Within r²SCAN-D4//ωB97X-D3(BJ), the gas-phase dipolar dissociation PCl2(NiPr2) + e⁻ → PCl2⁻ + NiPr2⁺ (rearranged) + e⁻ (remark: not checked against measurements) is found to have a thermodynamic threshold (T = 0 K) of 6.09 eV. the gas-phase dissociative ionization e⁻ + NbCl5(OMe2) → NbCl5⁺ + Me2O + 2 e⁻ was studied in PBE0-D3(BJ)//ωB97X-D3(BJ) (remark: not checked against measurements), where its thermodynamic threshold (T = 0 K) equals 10.73 eV. the gas-phase dissociative electron attachment e⁻ + Y(NH2)(NMe2)2 → Y(NMe2)2⁻ + NH2 was studied in B2GP-PLYP-D3(BJ)//ωB97X-D3(BJ) (remark: not checked against measurements), where its thermodynamic threshold (T = 0 K) equals 3.42 eV. Within B2GP-PLYP-D3(BJ)//ωB97X-D3(BJ), the gas-phase ion-pair formation e⁻ + La(NHMe)3 → La(NHMe)2⁺ (rearranged) + NHMe⁻ + e⁻ (remark: not checked against measurements) is found to have a thermodynamic threshold (T = 0 K) of 7.99 eV. the gas-phase ion-pair formation e⁻ + LaPhCl2 → LaPhCl⁺ + Cl⁻ + e⁻ was studied in B2GP-PLYP-D3(BJ)//ωB97X-D3(BJ) (remark: not checked against measurements), where its thermodynamic threshold (T = 0 K) equals 7.11 eV. Within PBE0-D3(BJ)//ωB97X-D3(BJ), the gas-phase dissociative ionization e⁻ + CoCp(C2Me2) → Co(C2Me2) + Cp⁺ + 2 e⁻ (C2Me2: 2-butyne) (remark: not checked against measurements; a ground state's spin is unsure) is found to have a thermodynamic threshold (T = 0 K) of 12.28 eV. Within ωB97M-V//ωB97X-D3(BJ), the gas-phase dissociative ionization e⁻ + Se(NH2)(OtBu) → Se(OtBu)⁺ + NH2 + 2 e⁻ (remark: not checked against measurements) is found to have a thermodynamic threshold (T = 0 K) of 10.76 eV. Within CCSD(T)//ωB97X-D3(BJ), Cl atom elimination from TiCl3(OAc) upon gas-phase electron capture to leave the TiCl2(OAc)⁻ anion (remark: not checked against measurements; a large triples correction) is found to have a thermodynamic threshold (T = 0 K) of 2.11 eV. Within B2GP-PLYP-D3(BJ)//ωB97X-D3(BJ), the gas-phase dissociative ionization e⁻ + AlH(NMe2)2 → AlH(NMe2) + NMe2⁺ (rearranged) + 2 e⁻ (remark: not checked against measurements) is found to have a thermodynamic threshold (T = 0 K) of 9.64 eV. the gas-phase dissociative electron attachment e⁻ + TeMe(NEt2) → TeMe + NEt2⁻ was studied in ωB97M-V//ωB97X-D3(BJ) (remark: not checked against measurements), where its thermodynamic threshold (T = 0 K) equals 0.96 eV. Within CCSD(T)//ωB97X-D3(BJ), the electron-induced loss of a singly charged oxygen cation from gas-phase MoO2Cl2(OH2) leaving neutral MoOCl2(OH2) and 2 free electrons (remark: not checked against measurements; a large triples correction) is found to have a thermodynamic threshold (T = 0 K) of 19.31 eV. Within PBE0-D3(BJ)//ωB97X-D3(BJ), the gas-phase dissociative electron attachment e⁻ + BH(iPr)2 → BH(iPr) + iPr⁻ (remark: not checked against measurements) is found to have a thermodynamic threshold (T = 0 K) of 4.37 eV. the gas-phase ion-pair formation e⁻ + IrCp(vtms) → Ir(vtms)⁺ (rearranged) + Cp⁻ + e⁻ (vtms: vinyltrimethylsilane) was studied in B2GP-PLYP-D3(BJ)//ωB97X-D3(BJ) (remark: not checked against measurements), where its thermodynamic threshold (T = 0 K) equals 8.36 eV. the gas-phase dissociative ionization e⁻ + ScCp2(SiH3) → ScCp(SiH3) + Cp⁺ + 2 e⁻ was studied in B2GP-PLYP-D3(BJ)//ωB97X-D3(BJ) (remark: not checked against measurements), where its thermodynamic threshold (T = 0 K) equals 12.92 eV. the gas-phase dissociative ionization e⁻ + PtCl2(tmeda) → PtCl2⁺ + tmeda + 2 e⁻ (tmeda: tetramethylethylenediamine) was studied in PBE0-D3(BJ)//ωB97X-D3(BJ) (remark: not checked against measurements), where its thermodynamic threshold (T = 0 K) equals 13.64 eV. Within B2GP-PLYP-D3(BJ)//ωB97X-D3(BJ), the gas-phase dissociative ionization e⁻ + Ti(CH2tBu)Cl3 → Ti(CH2tBu)Cl2 + Cl⁺ + 2 e⁻ (remark: not checked against measurements) is found to have a thermodynamic threshold (T = 0 K) of 17.27 eV. the gas-phase dissociative ionization e⁻ + CoF(iPr-amd) → Co(iPr-amd)⁺ + F + 2 e⁻ (iPr-amd: N,N'-diisopropylacetamidinato) was studied in B2GP-PLYP-D3(BJ)//ωB97X-D3(BJ) (remark: not checked against measurements), where its thermodynamic threshold (T = 0 K) equals 11.46 eV. the gas-phase ionizing electron–Mg(OAc)2 collision yielding Mg(OAc) + OAc⁺ + 2e (fragment ion rearranged) was studied in CCSD(T)//ωB97X-D3(BJ) (remark: not checked against measurements), where its thermodynamic threshold (T = 0 K) equals 13.34 eV. the gas-phase dissociative ionization e⁻ + Si(tBu)Cl3 → Si(tBu)Cl2 + Cl⁺ + 2 e⁻ was studied in CCSD(T)//ωB97X-D3(BJ) (remark: not checked against measurements), where its thermodynamic threshold (T = 0 K) equals 17.70 eV. Within r²SCAN-D4//ωB97X-D3(BJ), the gas-phase ion-pair formation e⁻ + SiF3(hmds) → SiF2(hmds)⁺ (rearranged) + F⁻ + e⁻ (hmds: bis(trimethylsilyl)amido) (remark: not checked against measurements) is found to have a thermodynamic threshold (T = 0 K) of 9.05 eV. the gas-phase dissociative electron attachment e⁻ + SbMe2(OiPr) → SbMe2 + OiPr⁻ was studied in B2GP-PLYP-D3(BJ)//ωB97X-D3(BJ) (remark: not checked against measurements), where its thermodynamic threshold (T = 0 K) equals 1.31 eV. Within B2GP-PLYP-D3(BJ)//ωB97X-D3(BJ), the gas-phase ion-pair formation e⁻ + RuH(iPr-amd)(CO)2 → RuH(CO)2⁻ + iPr-amd⁺ (rearranged) + e⁻ (iPr-amd: N,N'-diisopropylacetamidinato) (remark: not checked against measurements) is found to have a thermodynamic threshold (T = 0 K) of 7.88 eV. the gas-phase dissociative ionization e⁻ + ZnEt2(AsH3) → ZnEt2 + AsH3⁺ + 2 e⁻ was studied in CCSD(T)//ωB97X-D3(BJ) (remark: not checked against measurements), where its thermodynamic threshold (T = 0 K) equals 9.79 eV. dissociative attachment of an electron to an isolated YCl3(thf) molecule to give atomic chlorine and an YCl2(thf)⁻ anion made up of loosely bound fragments (thf: tetrahydrofuran) was studied in B2GP-PLYP-D3(BJ)//ωB97X-D3(BJ) (remark: not checked against measurements), where its thermodynamic threshold (T = 0 K) equals 5.20 eV. the gas-phase dissociative ionization e⁻ + NiH(iPr-amd) → NiH⁺ + iPr-amd + 2 e⁻ (iPr-amd: N,N'-diisopropylacetamidinato) was studied in ωB97M-V//ωB97X-D3(BJ) (remark: not checked against measurements), where its thermodynamic threshold (T = 0 K) equals 11.54 eV. the gas-phase dissociative electron attachment e⁻ + La(OH)(OEt)2 → La(OEt)2 + OH⁻ was studied in PBE0-D3(BJ)//ωB97X-D3(BJ) (remark: not checked against measurements), where its thermodynamic threshold (T = 0 K) equals 3.37 eV. the gas-phase dissociative electron attachment e⁻ + ScPhCl2 → ScCl2⁻ + Ph was studied in PBE0-D3(BJ)//ωB97X-D3(BJ) (remark: not checked against measurements), where its thermodynamic threshold (T = 0 K) equals 1.95 eV. the gas-phase ion-pair formation e⁻ + PtMe3(NH2) → PtMe2(NH2)⁺ + CH3⁻ + e⁻ was studied in B2GP-PLYP-D3(BJ)//ωB97X-D3(BJ) (remark: not checked against measurements), where its thermodynamic threshold (T = 0 K) equals 9.31 eV.